Calculated properties

With MACE-MPA-0+D3(BJ) (machine-learned potential), we obtain for Sb2Se2Te in R-3m (+3% biaxial strain in the (0001) plane) a lowest optical phonon at the zone centre (negative if imaginary) of 60.54 cm⁻¹.
With PBE+D3(BJ), we obtain for ZrMo2O8 in P-3m1 (-0.75% biaxial strain in the (0001) plane) a lowest optical phonon at the zone centre (negative if imaginary) of 26.26 cm⁻¹, a mean electronic relative permittivity of 3.990, a long-wavelength refractive index (mean over directions) of 1.998 and a birefringence (extraordinary less ordinary index) of -0.167.
With PET-OMat-S (machine-learned potential), we obtain for Sn2GeSi5 in Cmm2 a lowest optical phonon at the zone centre (negative if imaginary) of 63.34 cm⁻¹.
Calculations on Pb2Ti2P3F3 in Pmmm with SevenNet-0 (machine-learned potential) yield a lowest optical phonon at the zone centre (negative if imaginary) of 36.82 cm⁻¹.
Calculations on YNbO$_{4}$ in Cmmm with SevenNet-l3i5 (machine-learned potential) yield a lowest optical phonon at the zone centre (negative if imaginary) of -208.3 cm⁻¹.
Calculations on MnFe6Pt2Pd in P4mm with PET-OMat-S (machine-learned potential) yield a lowest optical phonon at the zone centre (negative if imaginary) of 53.34 cm⁻¹.
With PET-OMat-S (machine-learned potential), we obtain for ZrHfN$_{2}$ in P4/mmm a lowest optical phonon at the zone centre (negative if imaginary) of 169.4 cm⁻¹.
With PBE+D3(BJ), we obtain for HfCl$_{4}$ in P2/c a lowest optical phonon at the zone centre (negative if imaginary) of 39.44 cm⁻¹, a mean electronic relative permittivity of 3.241 and a long-wavelength refractive index (mean over directions) of 1.800.
With PBEsol, we obtain for NaAu in Fd-3m (on the lattice of NaIn) a lowest optical phonon at the zone centre (negative if imaginary) of 10.84 cm⁻¹.
With PBEsol, we obtain for CsRbCl$_{2}$ in P$\bar{3}$m1 (+3% (0001) biaxial strain) a lowest optical phonon at the zone centre (negative if imaginary) of 41.14 cm⁻¹ and a mean electronic relative permittivity of 2.416.
Calculations on HgMg$_{3}$S$_{2}$Te$_{2}$ in P3m1 with PET-OMat-S (machine-learned potential) yield a lowest optical phonon at the zone centre (negative if imaginary) of 15.33 cm⁻¹.
With PET-OMat-S (machine-learned potential), we obtain for ZrTiWN$_{3}$ in P3m1 a lowest optical phonon at the zone centre (negative if imaginary) of 106.2 cm⁻¹.
Calculations on B2 ScAl in Pm-3m (+3% biaxial strain in the (111) plane) with PBE yield a lowest optical phonon at the zone centre (negative if imaginary) of 250.2 cm⁻¹.
Calculations on Lu$_{2}$InGaO$_{6}$ in P$\bar{3}$m1 with SevenNet-l3i5 (machine-learned potential) yield a lowest optical phonon at the zone centre (negative if imaginary) of -90.48 cm⁻¹.
With SevenNet-0 (machine-learned potential), we obtain for RbZn$_{2}$BO$_{3}$Cl$_{2}$ in R32 a lowest optical phonon at the zone centre (negative if imaginary) of 24.18 cm⁻¹.
With PBEsol, we obtain for c-Zr$_{3}$N$_{4}$ in I$\bar{4}$3d a lowest optical phonon at the zone centre (negative if imaginary) of 140.7 cm⁻¹ and a birefringence (extraordinary less ordinary index) of 0.000.
Calculations on GeSi$_{3}$ in P2$_{1}$/m with r2SCAN yield a lowest optical phonon at the zone centre (negative if imaginary) of 78.66 cm⁻¹.
Calculations on NaInBr$_{4}$ in P3m1 (uniaxial ε_[11$\bar{2}$0] = -1.5%, ε$_{⊥}$ = 0) with PBE+D3(BJ) yield a lowest optical phonon at the zone centre (negative if imaginary) of 33.27 cm⁻¹.
Calculations on marcasite-type RuAs$_{2}$ in Pnnm (external pressure of 16 GPa) with MACE-MPA-0 (machine-learned potential) yield a lowest optical phonon at the zone centre (negative if imaginary) of 120.5 cm⁻¹.
Calculations on CaSc2ZrO6 in I-42m with SevenNet-l3i5 (machine-learned potential) yield a lowest optical phonon at the zone centre (negative if imaginary) of -265.8 cm⁻¹.
Calculations on Ti3AlN in Pm-3m (-3% uniaxial strain along [110]) with PBE yield a lowest optical phonon at the zone centre (negative if imaginary) of 125.8 cm⁻¹.
With SevenNet-0+D3(BJ) (machine-learned potential), we obtain for GaAlAsSb in Pmm2 (-1% (001) biaxial strain) a lowest optical phonon at the zone centre (negative if imaginary) of 74.32 cm⁻¹.
Calculations on ThAl2C in R-3m with r2SCAN yield a lowest optical phonon at the zone centre (negative if imaginary) of -280.8 cm⁻¹.
With PBEsol, we obtain for Sc$_{3}$InAlN$_{5}$ in Cm (in the unit cell of Sc$_{3}$GaAlN$_{5}$) a lowest optical phonon at the zone centre (negative if imaginary) of 146.7 cm⁻¹, a mean electronic relative permittivity of 9.009 and a long-wavelength refractive index (mean over directions) of 3.002.